First-principles data

Compound & Space group & System & Method & Result \\
\hline
zircon-type HfO4Si & - & Ni at an interstitial site & r2SCAN, against HSE06's band edges & donor CTL below the CB minimum 2.71 eV; defect acceptor level above the valence band edge 5.89 eV; deepest defect level measured from the nearest band edge 3.39 eV \\
beryllium tungsten nitride Be3WN4 & Pmn21 & Al substituting for Be & r2SCAN, against HSE06's band edges & donor CTL below the CB minimum 0.43 eV; deepest defect level measured from the nearest band edge 0.43 eV \\
Ga2MgN4Si & Pmn21 & C substituting for N & r2SCAN+rVV10, against HSE06's band edges & donor CTL below the CB minimum 3.83 eV; defect acceptor level above the valence band edge 1.98 eV; deepest defect level measured from the nearest band edge 1.98 eV; acceptor-related emission peak energy 1.89 eV; classical energy barrier to non-radiative capture at the defect 1.41 eV \\
BeHgGe2As4 & I-4 & interstitial H & r2SCAN+rVV10, against HSE06's band edges & donor CTL below the CB minimum 0.24 eV; defect acceptor level above the valence band edge 0.65 eV; deepest defect level measured from the nearest band edge 0.24 eV; formation energy of interstitial H⁺ with the Fermi level at the valence band maximum 1.25 eV \\
BeP2Si & Pna21 & H at an interstitial site & r2SCAN+rVV10, against HSE06's band edges & donor CTL below the CB minimum 0.85 eV; defect acceptor level above the valence band edge 1.02 eV; deepest defect level measured from the nearest band edge 0.85 eV; formation energy of interstitial H⁺ with the Fermi level at the valence band maximum 1.09 eV \\
B-type O3Sc2 & C2/m & F at an interstitial site & r2SCAN, against HSE06's band edges & donor CTL below the CB minimum 3.52 eV; defect acceptor level above the valence band edge 1.71 eV \\
aluminum antimonide AlSb & - & H at an interstitial site & r2SCAN, against HSE06's band edges & donor CTL below the CB minimum 1.12 eV; defect acceptor level above the valence band edge 0.66 eV; deepest defect level measured from the nearest band edge 0.66 eV; formation energy of interstitial H⁺ with the Fermi level at the valence band maximum 1.31 eV \\
mercury molybdenum selenide HgMo2Se4 & P-3m1 & H at an interstitial site & r2SCAN+rVV10, against HSE06's band edges & donor CTL below the CB minimum 0.13 eV; defect acceptor level above the valence band edge 0.66 eV; deepest defect level measured from the nearest band edge 0.13 eV; formation energy of interstitial H⁺ with the Fermi level at the valence band maximum 1.29 eV \\